DFT results

[DFT-r2SCAN] O9 Sr3 Y4 (R3, No. 146): formation enthalpy = -3.54 eV/atom
[DFT-PBEsol] CsRbBr2Cl4 (R-3m): formation enthalpy = -1.19 eV/atom
[DFT-HSE06] Ta7Ni6 (R-3m): formation enthalpy = -0.20 eV/atom
[rVV10] C5H4I2OS2 (C2/c, No. 15): formation enthalpy = -0.21 eV/atom
[DFT-r2SCAN] Hf2 Rh3 Ru1 Zr2 (P1, No. 1): formation enthalpy = -0.84 eV/atom
[DFT-r2SCAN] Mg2 Ni2 Si3 (C2/m, No. 12): formation enthalpy = -0.35 eV/atom
[RPA@r²SCAN] In3 Se2 (R-3m, No. 166): formation enthalpy = -0.45 eV/atom
[DFT (LDA)] HgZnSeTe (P3m1) (remark: doubtful: it includes the strain energy of another functional's geometry): formation enthalpy = -0.25 eV/atom
[DFT-HSE06] Cs2 Mg1 Si1 (Cmcm, No. 63) (remark: doubtful: it includes the strain energy of another functional's geometry): formation enthalpy = 0.08 eV/atom
[optB88-vdW] Al1 As1 Ga3 Sb3 (P3m1, No. 156) (remark: doubtful: it includes the strain energy of another functional's geometry): formation enthalpy = -0.19 eV/atom
[BEEF-vdW] Ag4 Fe11 Mn1 Ni2 Pd2 (I4mm, No. 107) (remark: doubtful: it includes the strain energy of another functional's geometry): formation enthalpy = 0.22 eV/atom
[PET-MAD-S 1.6 (machine-learned potential)] La2 W1 (I4/mmm, No. 139): formation enthalpy = 0.59 eV/atom
[PET-OMat-S (machine-learned potential)] Cu3 Ir1 Y2 (R-3m, No. 166): formation enthalpy = -0.41 eV/atom
[DFT-HSE06] Cu4 Mg1 Zr1 (F-43m, No. 216): formation enthalpy = -0.11 eV/atom
[MS-B86bl] Co8 Ir2 Ni1 Rh1 (C2, No. 5) (remark: doubtful: it includes the strain energy of another functional's geometry): formation enthalpy = 0.03 eV/atom
[DFT-HSE06] Co3 Nb2 Zn2 (R-3m, No. 166), ferromagnetic (remark: doubtful: it includes the strain energy of another functional's geometry): formation enthalpy = 0.02 eV/atom